Computed values

HSE06 predicts that monoclinic NbW2 (C2/m) has a formation energy from the elements of -0.06 eV/atom. PBEsol predicts that AlZr3 (P-6m2) (on the lattice of MgZr3) has a (ρλ)_ab of 10.67 10⁻¹⁶ Ω m² and a (ρλ)_c of 12.92 10⁻¹⁶ Ω m². PBEsol gives trigonal CoAs2O6 (P-31m) (remark: not the ground state) an atomic volume of 9.8 Å3/atom. WC gives cubic CuInSn (F-43m) (remark: doubtful: it includes the strain energy of another functional's geometry) a formation energy from the elements of -0.03 eV/atom. PBEsol predicts that monoclinic Cu5In (C2/m) has a lowest q = 0 optical phonon frequency ν_opt (minus sign if imaginary) of 78.44 cm^-1. PBEsol predicts that GaAl4As5 (I-4) has a static refractive index n(0) averaged over directions of 3.191. HSE06 predicts that cubic Au2SnIn (Fm-3m) has an electronic density of states near the Fermi level (within about 0.2 eV) of 0.391 states/eV per atom and an average Fermi velocity of 14.68 10⁵ m/s. PBEsol predicts that Ti2ZnN MAX phase (+2.4% strain along the [1-100] axis, no transverse cell relaxation) (remark: without LO-TO splitting) has a top zone-centre optical mode of 626 cm^-1.